| Compound | Case | Method | Remark | Result |
|---|---|---|---|---|
| Au at an W site in a-W2N | mean across local environments, one per site | DFT (r2SCAN) | not checked against measurements; a learned potential made the glass; sites were chosen for an easy hop of the host's atom | solute–vacancy binding energy for an adjacent W vacancy (positive = attraction) 0.12 eV |
| 3C polytype of SiC (F-43m) with tin substituting for 6.25% of the carbon at a dopant density of 3.0×10²¹ cm⁻³ | neutral dopants on a regular lattice, r2SCAN cell of the dopant-free crystal, SOC off | DFT (r2SCAN) | not checked against measurements; the doped cell is a semimetal; the conduction band edge is ill-defined | change in energy on doping of the lowest level arising from the conduction band edge splitting -0.677 eV; spectral weight of the lowest CBM-derived level 29 %; dopant-induced shift of the second-lowest CBM sublevel 0.193 eV; spectral weight of the second-lowest sublevel of the split CBM 64 % |
| gas-phase dissociative electron attachment e⁻ + Rh(EtCp)(C2H4)2 → Rh(C2H4)2 + EtCp⁻ | - | B2GP-PLYP-D3(BJ)//ωB97X-D3(BJ) | not checked against measurements | thermodynamic energy threshold E_thr at 0 K 2.14 eV |
| Mn–Ge pair (neutral atoms, isolated) | lowest-lying state found, measured from the free-atom dissociation limit | scalar-relativistic ωB97M-V | not checked against measurements | interaction potential at an internuclear distance of 0.6 Å 695.6 eV; interaction potential at an internuclear distance of 0.7 Å 415.3 eV; interaction potential at an internuclear distance of 0.8 Å 257.5 eV; interaction potential at an internuclear distance of 0.9 Å 160.2 eV; interaction potential at an internuclear distance of 1 Å 100.2 eV; interaction potential at an internuclear distance of 1.1 Å 63.72 eV |
| bare (100) face of TiN | reaction Mo(NtBu)2(NMe2)2 → Mo(NtBu)2(NMe2)* + NMe2* (Mo(NtBu)2(NMe2)2 = bis(tert-butylimido)bis(dimethylamido)molybdenum) at a full inhibitor layer of ethanol (bound by EtOH → C2H5O* + ½ H2; 6.7 per nm²), less one molecule per cell,, supercell area of 1.78 nm² | optB88-vdW//r²SCAN+rVV10 | not checked against measurements | ETS − E(separated reactants) 1.07 eV; Ea from the adsorbed state 1.99 eV; transition-state energy difference between the inhibited and uninhibited surfaces (inhibited − uninhibited, each at its best site) 3.69 eV |
| Si | Vac_Si–Ge_Si center, total spin moment of 1 μB in the -1 charge state and 0 μB in the -2 charge state, with a metastable structure in the -1 charge state | DD-r²SCAN | such values missed their lab check | vertical defect-to-conduction-band transition energy, initial charge -2 0.42 eV; vertical emission energy for radiative hole capture at charge state -2 0.73 eV |
| Si substituting for Al at the Σ7 (321)[-111] symmetric tilt grain boundary in CsCl-type NiAl | one impurity atom per 0.92 nm² | DFT (PBEsol) | not checked against measurements | E_seg at the most stable segregation site, relative to a substitutional site in bulk NiAl (negative if bound) -0.49 eV |
| amorphous indium zinc oxide with an atomic In:Zn ratio of 5:1 | O atom (bonded to 2 In and 1 Zn at 1.89 to 2.08 Å), pristine, quenched model 2 | r²SCAN with semicore states | such values missed their lab check; a learned potential made the glass | ¹⁷O quadrupole coupling constant (C_Q) -4.99 MHz |
| the aqueous cleavage of the Si-Si bond of SiH2F-SiH3 (a cluster model of silicon) by F⁻ | 3 further explicit waters, etchant at 1 mol/L, associative path | ωB97M-V/C-PCM//B3LYP-D4 | this method missed its lab check; no saddle was found, so a constrained structure stands in for it | G_rel of the 1st TS (forming Si–F bond, 25 °C, zero at separated reactants) 35.4 kJ/mol; free energy of the Si–O bond-forming transition state TS3 relative to the isolated reactants at 25 °C 58.1 kJ/mol |
| Al(N(CH3)2)3I adsorbed on Al-terminated θ-CuAl2(001) | - | rev-vdW-DF2 | - | shortest aluminum-aluminum bond from adsorbate to surface 3.04 Å; minimum adsorbate–surface N–Al distance 2.06 Å; maximum Al-N bond length within the adsorbate 1.96 Å; intra-adsorbate C–N bond length 1.49 Å; intra-adsorbate Al–I bond length 2.59 Å |
| gas-phase dissociative ionization e⁻ + Ni(MeCp)(OH) → Ni(MeCp) + OH⁺ + 2 e⁻ | - | ωB97M-V//ωB97X-D3(BJ) | not checked against measurements | thermodynamic energy threshold E_thr at 0 K 17.00 eV |
| the aqueous cleavage of the Si-N bond of Si(NH2)2-NH in the ring Si(NH2)2NH(SiH2NH)3 (a cluster model of silicon nitride) by HF | 3 further explicit waters, etchant at 1 mol/L, associative path | LC-ωPBE-D3(BJ)/SMD//B3LYP-D4 | this method missed its lab check; in ωB97M-V/SMD it lies below a neighboring minimum, so is no barrier from that side | ΔG(TS2, 2 H transfers) vs. separated reactants at 25 °C 4.5 kJ/mol; relative Gibbs energy of TS4 (Si-N bond breaking, 25 °C, separated reactants set to zero) 6.1 kJ/mol |